{"formula": "InAlPAs", "sg": "#24", "case": "neutral vacant phosphorus site (Va_P), 32-atom cell", "xc": "HSE06 hybrid DFT", "calculated gap between filled and empty levels [eV]": 0.000}
{"formula": "CrPt2", "sg": "#69", "case": "neutral vacant platinum site (Va_Pt), 36-atom cell", "xc": "GGA-PBEsol", "remark": "doubtful: it relaxed to a cell whose proportions differ from the given one's by over 8%", "density of states within about 0.4 eV of the Fermi level [states/eV per atom]": 0.768, "spin polarisation near the Fermi level [%]": -0.09, "net spin moment of the cell [μB]": 0.256, "largest spin moment on one atom [μB]": 2.193}
{"formula": "Sr2Au4ZnSi3", "sg": "#21", "case": "substitutional aluminum impurity at the silicon site (Al_Si) (5-fold site), 1 in 9", "xc": "r2SCAN meta-GGA", "lattice constant a [Å]": 6.266, "lattice constant b [Å]": 6.287, "lattice constant c [Å]": 10.27, "mean distance from the doped site to its 5 nearest neighbours [Å]": 2.601, "change in volume per atom [%]": 0.620}
{"formula": "Zr2Ti2CrN5", "sg": "I4mm", "xc": "PET-OMat-S (machine-learned potential)", "remark": "not the ground state", "formation energy [eV per atom]": -1.5}
{"formula": "SrCu2O3", "sg": "Cmmm", "case": "Ce substituting for Sr, 1 in 6", "xc": "OFR2", "remark": "doubtful: it includes the strain energy of another functional's geometry", "substitution energy [eV]": -2.1}
{"formula": "hafnium germanate", "sg": "#15", "case": "substitutional boron impurity at the germanium site (B_Ge), 1 in 4", "xc": "GGA-PBEsol", "remark": "doubtful: it relaxed to a cell whose proportions differ from the given one's by over 8%", "net spin moment of the cell [μB]": 1, "largest spin moment on one atom [μB]": 0.131}
{"formula": "MnFe2PdNi2", "sg": "#123", "case": "(110) face, 5.5 Å film", "xc": "GGA-PBEsol", "work function [eV]": 4.6}
{"formula": "TcP3", "sg": "Pnma", "case": "(010) surface, 6.1 Å film", "xc": "vdW-DF3-opt1", "remark": "doubtful: it includes the strain energy of another functional's geometry", "surface energy [J/m²]": 1.8}
{"formula": "TiPt3SSe7", "sg": "Cm", "xc": "rVV10", "remark": "doubtful: it relaxed to a cell whose proportions differ from the given one's by over 8%", "density of states within about 0.4 eV of the Fermi level [states/eV per atom]": 0.306}
{"formula": "α-molybdenum ditelluride", "case": "substitutional potassium impurity at the molybdenum site (K_Mo), 1 in 8", "xc": "r²SCAN+rVV10", "lattice constant a [Å]": 3.551, "lattice constant c [Å]": 15.05, "mean distance from the doped site to its 6 nearest neighbours [Å]": 3.145, "change in volume per atom [%]": 6.629}
{"formula": "LaPdAuAg", "sg": "#160", "case": "(11-20) face, 4.6 Å film", "xc": "r2SCAN meta-GGA", "surface energy [J/m²]": 1.0}
{"formula": "Sr4RhAg", "sg": "#15", "xc": "r2SCAN meta-GGA", "shortest distance between two atoms [Å]": 3.068}